crystal & symmetry & functional & remark & result \\
\hline
InFBrI & R3m, rhombohedral & rVV10 & - & ΔE_f -1.28 eV/atom \\
NaTlSeS2 & Cc, monoclinic & DFT-PBEsol & - & mass per unit volume 4.793 g cm⁻³; mean NN distance 2.452 Å; lattice parameter a 10.21 Å; unit-cell parameter b 7.178 Å; c lattice constant 8.580 Å; lattice angle β of the conventional cell 125.3 deg \\
NaSbOCl4 & C2/m, monoclinic & BEEF-vdW & - & average volume per atom 24.8 Å³/atom \\
CdN6 & C2, monoclinic & HLE17 & - & calculated band gap 2.74 eV \\
TaGa & P21/m & DFT-HSE06 & - & density of states within about 0.4 eV of the Fermi energy 0.200 states/eV per atom \\
Y3PdAl5 & P-62m, hexagonal & DFT-r2SCAN & - & phonon contribution to the basal-plane electrical resistivity at room temperature 23.73 μΩ-cm; e-ph resistivity at room temperature (I ∥ c) 23.49 μΩ-cm; electron-phonon interaction constant lambda 0.200; electronic mean free path at room temperature 11.64 nm \\
CsAsN2 & Fd-3m & DFT-HSE06 & - & ΔE_f 0.33 eV/atom \\
MgZn5S3Se3 & P3m1, trigonal & mBJ & - & hole eff. mass (directional harmonic avg.) 0.577 mₑ \\
TaNb3Pt & Cm, monoclinic & DFT-PBEsol & - & ΔE_f -0.24 eV/atom \\
HgZn4SeTe4 & R3m, rhombohedral & DFT-PBEsol & doubtful & average lattice thermal conductivity at room temperature 2.009 W/m·K; lattice thermal conductivity κ_L along c at room temperature 0.877 W/m·K; directionally averaged lattice thermal conductivity at room temperature without isotope scattering 2.049 W/m·K \\
ScCuTe2 & P-421m, tetragonal & optB88-vdW & - & ΔE_f -0.78 eV/atom \\
In3Al3GaSbAs6 & Cm, monoclinic & DFT-r2SCAN & - & average volume per atom 25.9 Å³/atom \\